Computed values

## interstitial O near the interface of amorphous Al2O3 on amorphous InGaZnO4, 3.9 Å into the amorphous InGaZnO4 from interface 1, bonded to 1 Ga + 2 O at charge +2, bonded to 1 Ga + 2 In at charge -2
HSE06 hybrid DFT results
remark: one site in one model; its depth differs with its charge; this method missed its lab check
(+1/0) charge transition level above the a-InGaZnO4 VBM: 1.26 eV
(+1/0) charge transition level below the CBM of amorphous InGaZnO4: 1.36 eV
(+1/0) charge transition level above the a-Al2O3 VBM: 0.84 eV
(+1/0) charge transition level below the CBM of amorphous Al2O3: 4.60 eV

## loss of one H atom from adsorbed MoO(C2H5)Cl2 to the Mo(110) surface, leaving MoO(C2H4)Cl2* and H*
rev-vdW-DF2 results
remark: this method missed its lab check
activation energy from the adsorbed reactant: 0.51 eV

## c-silicon, substitutional aluminum atom paired with an interstitial iron atom, charge +1, spin 2, about Cs symmetry, nucleus: Si with 3 Si at 2.35 to 2.40 Å, 1 Al at 2.51 Å and 1 Fe at 2.61 Å, 2.61 Å from the atom with the most spin, mean of 2 alike
DD-PBE0 on HSE06 geometries results
remark: the isotropic part lacks core polarization
isotropic hyperfine interaction with the ²⁹Si nucleus: -8.33 MHz
b(²⁹Si) (A∥ = a + 2b): -3.49 MHz

## β-Si3N4(0001) (6.0 OH/nm², 6.0 NH/nm²), ordered monolayer of the silanetriol C4H12O3Si (O-H* + R-Si(OH)3 → O-Si(OH)2R* + H2O, R = butyl), areal density 2 nm⁻², 1-molecule supercell
rev-vdW-DF2 results
remark: this kind of calculation missed its lab check; such tilts were far too large; the silanes aren't cross-linked
tilt angle of the tails relative to the surface normal: 74 deg

## amorphous-phase Al3V, rapidly cooled from the liquid state
DFT (PBEsol) results
remark: a learned potential made the glass
mass density: 3.53 g/cm3
volume change from the I4/mmm crystal with as many atoms (uncertain by 0.5 points or more): 7.6 %

## InGaZnO4 in the amorphous state, O atom (bonded to 1 In, 2 Ga and 1 Zn; 2.93 Å from the defect) at an O vacancy (charge 0; the missing O was bonded to 1 In, 1 Ga and 1 Zn; nearest metals Zn at 1.7 Å, Ga at 1.7 Å, In at 2.5 Å, Ga at 2.6 Å and In at 2.9 Å)
LAK on r²SCAN geometries results
remark: such values missed their lab check; a learned potential made the glass; includes a lasting rearrangement of the glass; the sign means little, as η is near 1
oxygen-17 quadrupolar coupling C_Q: 2.09 MHz

## gas-phase reaction SeH(iPr) → SeH + iPr
a collision-limit estimate on CCSD(T)//PBE0-D3(BJ) results
remark: not checked against measurements
upper bound on log10(k∞/s⁻¹) at 200 °C: -10.5
upper bound on log10(k∞/s⁻¹) at 300 °C: -5.6
upper bound on log10(k∞/s⁻¹) at 400 °C: -2.1

## wurtzite GaN alloyed with Be at 4.17% of the metal sites and O at 4.17% of the non-metal sites, cell and ions relaxed to zero stress, single Ga46Be2N46O2 SQS cell
r²SCAN+rVV10 results
average Z*_Born(Ga) for directions perpendicular to c: 2.63 e
mean Z*33 of Ga (3 ∥ c): 2.76 e
average Z*_Born(Be) for directions perpendicular to c: 1.82 e
mean Z*33 of Be (3 ∥ c): 2.03 e
average Z*_Born(N) for directions perpendicular to c: -2.60 e
mean Z*33 of N (3 ∥ c): -2.73 e

## gaseous Ge(allyl)2⁺, doublet, cation of: bis(allyl)germanium
ωB97X-D3(BJ) results
shortest Ge–C bond length (central atom to ligand): 2.060 Å
longest center-to-ligand Ge–C distance: 3.610 Å
allyl-Ge-allyl angle: 90 degrees

## gaseous MoOCl(OMe), name: chloro(methoxo)oxomolybdenum
ωB97M-V without VV10//ωB97X-D3(BJ) results
remark: not checked against measurements
static isotropic electronic polarizability α_iso: 11.2 Å³

## wurtzite ZnO(0001) hydroxylated with 5.6 bridging OH per nm², after adsorption of 5.5 HF per nm², removal of one surface atom as H2O(g), simulation cell with a 1.08 nm² cross-section parallel to the surface
r²SCAN+rVV10 results
remark: not checked against measurements; a rebuilt layer, which a real surface needn't reach; an upper bound; the polar slab has an unscreened field
removal energy at the easiest site found, with any ligands taken from the surface: 1.35 eV

## sandwich of non-crystalline HfO2 between TiN(001) slabs (oxygen content raised by 5.2 atoms per nm²), added Al atom (bonded to 5 O at 1.76 to 1.92 Å; 3.1 Å into the amorphous HfO2 from the electrode's outer plane) at Al on Hf's site (3.1 Å into the amorphous HfO2 from the electrode's outer plane) in a stack
PBEsol ΔSCF on r²SCAN geometries results
remark: atoms' shifts narrowly missed their lab check; one small model of the interface; the stack has a lower, rebuilt form; includes a wider rearrangement of the stack; the oxide's binding energies are probably too high
Al 2p binding energy relative to the Fermi level, calibrated to one measured line: 73.96 eV